Simulation summary

According to DFT-r2SCAN, FeH3 (Pm-3m) has an interband imaginary permittivity ε″ at 3 eV of 12 and an interband imaginary permittivity ε″ at 5 eV of 8.4.
According to DFT-r2SCAN, PtAg6Au8 (R-3) has a principal component of the electric field gradient at the silver site of -4.59 ×10²¹ V/m² and a η_Q(Ag) of 0.45.
At the r²SCAN+rVV10 level, BaAg2AsTe4 (I222) shows a formation enthalpy of -0.48 eV atom⁻¹.
At the DFT-r2SCAN level, GaHf4S8 (R-3m) shows an incompressibility of 26 GPa.
At the DFT-r2SCAN level, orthorhombic Mn2B (Fddd) shows a principal component of the electric field gradient at the boron site of 0.92 ×10²¹ V/m², a η_Q(B) of 0.40, a B quadrupolar coupling constant C_Q (absolute value) of 0.900 MHz and a highest NQR transition frequency for B of 0.462 MHz.
At the DFT-r2SCAN level, RbRhF4 (C2/c) shows an electron effective mass of 3.80 m_e.
At the r²SCAN+rVV10 level, Ca2GeSe4 (Ama2) shows a density of states effective mass for electrons of 0.44 m_e, an effective DOS N_c (T = 300 K) of 7.4e+18 cm^-3, a spacing of the two lowest CBs of 0.72 eV, a hole effective mass of 1.1 m_e, a hole DOS effective mass of 1.8 m_e and an effective density of states in the valence band at room temperature of 6.3e+19 cm^-3.
At the r²SCAN+U level, Rb3SrMn2F9 (P-3m1) shows an antiferromagnetic-to-paramagnetic transition temperature of 15 K, a T_ord (mean field) of 44 K, a Curie–Weiss temperature of -46 K, a magnon bandwidth W of 4.5 meV and a maximum magnon propagation speed of 1.7 km/s.
At the DFT-r2SCAN level, SrNF (C2/m) shows a formation enthalpy of -2.42 eV atom⁻¹.
According to DFT-r2SCAN, Ca2Pt3 (Cmce) has an interband imaginary permittivity ε″ at 0.5 eV of 23, an interband imaginary permittivity ε″ at 0.75 eV of 25, an interband imaginary permittivity ε″ at 1 eV of 24, an interband imaginary permittivity ε″ at 1.25 eV of 24, an interband imaginary permittivity ε″ at 1.5 eV of 25 and an interband imaginary permittivity ε″ at 2 eV of 14.
At the DFT-r2SCAN level, Nb12VSn3 (Pmmm) shows an elastic constant C11 of 293 GPa, an elastic constant C12 of 108 GPa, an elastic constant C13 of 114 GPa, an elastic constant C22 of 286 GPa, an elastic constant C23 of 121 GPa and an elastic constant C33 of 278 GPa.
According to DFT-r2SCAN, Ta4NbGeB2 (I4/mcm) has a density of states at the Fermi energy including spin-orbit interaction of 0.28 per eV per atom.